Computed values

compound & case & method & remark & gas-phase electronic part of the Gibbs energy barrier at 25 °C [kJ/mol] & continuum solvation part of the Gibbs energy barrier at 25 °C [kJ/mol] & zero-point part of the Gibbs energy barrier at 25 °C [kJ/mol] & thermal enthalpy part of the Gibbs energy barrier at 25 °C [kJ/mol] & entropic (-TΔS) part of the Gibbs energy barrier at 25 °C [kJ/mol] \\
\hline
aqueous-phase scission of the yttrium–oxygen bond in Y(OH)2(H2O)-OY(OH)2(H2O) (a molecular model for Y2O3) by the F⁻ ion & 3 additional explicit H₂O, etchant at 1 mol L⁻¹, path starting with binding of the new group at the metal center & ωB97M-V/SMD//B3LYP-D4 & this method missed its lab check; the metal has fewer neighbors than in many solids, so may react far more easily than its film; the metal may hold too few waters; ωB97M-V's barriers on metals are below measured ones; forms with a further bridge, which can be much lower, were left out & 3.2 & 40.5 & 16.0 & -9.2 & 19.0 \\
the aqueous oxidation of the Ge-Sn bond of Ge(OH)3-SnH3 (a cluster model of GeSn) by HO2⁻ & 3 further explicit waters, etchant at 1 mol/L, multistep oxidation & ωB97M-V/SMD//B3LYP-D4 & this method missed its lab check & -113.8 & 109.0 & 7.4 & -0.5 & 56.7 \\
aqueous cleavage of the Ge-H bond of GeH(GeH3)2-H (a cluster model of germanium) by HF with HCl & direct mechanism with no adduct intermediate, 3 additional explicit waters, preformed etchant complex at 1 mol/L & ωB97M-V/SMD//B3LYP-D4 & this method missed its lab check; ωB97M-V's barriers for Ge and SiGe are far above those from measured etch rates & 53.6 & 23.2 & -7.4 & 4.2 & 46.9 \\
aqueous-phase scission of the silicon–oxygen bond in Si(OSiH3)2(OH)-OSiH3 (a molecular model for SiO2) by the F⁻ ion & with 3 extra explicit water molecules and 1 M etchant, via an associative route & ωB97M-V/SMD//B3LYP-D4 & this method missed its lab check & -101.0 & 91.0 & 15.6 & -7.8 & 76.1 \\
the aqueous cleavage of the Ge-H bond of GeF3-H by F⁻ & 3 further explicit waters, etchant at 1 mol/L, associative path & ωB97M-V/SMD//B3LYP-D4 & this method missed its lab check; ωB97M-V's barriers for Ge and SiGe are far above those from measured etch rates & 109.1 & -3.6 & -10.5 & -1.4 & 2.6 \\
Ge–Ge bond-breaking reaction of NH4⁺/HF2⁻ with Ge(GeH3)(OH)2-GeH3, a cluster model for germanium, in water & direct mechanism with no adduct intermediate, 3 additional explicit waters, preformed etchant complex at 1 mol/L & ωB97M-V/SMD//B3LYP-D4 & this method missed its lab check; ωB97M-V's barriers for Ge and SiGe are far above those from measured etch rates & 25.4 & 29.2 & 10.2 & -4.9 & 65.2 \\
Si–N bond-breaking reaction of Si(NH2)3-N(SiH3)2 (a cluster representing silicon nitride) with HF and acetic acid in water & explicit solvation by 3 extra waters, 1 molar etchant in preassociated form, associative channel & ωB97M-V/SMD//B3LYP-D4 & this method missed its lab check; probably overstates the barrier, as another protonated group would leave first; another path, with a much lower barrier, may be taken instead; ωB97M-V's Si-N barriers are far below those from measured etch rates & 87.0 & -3.1 & -4.4 & -2.6 & 5.7 \\
Si–O bond-breaking reaction with two HF in aqueous etching of SiO2, modeled by the Si(OSiH3)F2-OSiH3 cluster & explicit solvation by 3 extra waters, 1 molar etchant in preassociated form, associative channel & ωB97M-V/SMD//B3LYP-D4 & this method missed its lab check & -11.4 & -11.3 & 11.3 & -0.7 & 59.8 \\